DFT results

* reactant complex (RC) of the oxidative addition RhCl(CO)(g) + CH3OH(g) → RhH(CH3O)Cl(CO)(g), triplet: ωB97M-V//ωB97X-D3(BJ) (remark: not checked against measurements) enthalpy at 298 K relative to the separated reactants -65.0 kJ/mol